DFT results

| formula | case | theory | remark | mean IE of the two faces [eV] | electron affinity E_vac − E_C (avg. of both sides) [eV] | theoretical band gap (counting any surface states) [eV] |
|---|---|---|---|---|---|---|
| a free-standing (010) film of 7 cation layers cut from monoclinic (P21/c) HfO2 | bare | HSE06 on r²SCAN+rVV10 geometries | not checked against measurements; the k-mesh can miss a band edge | 9.10 | 3.61 | 5.49 |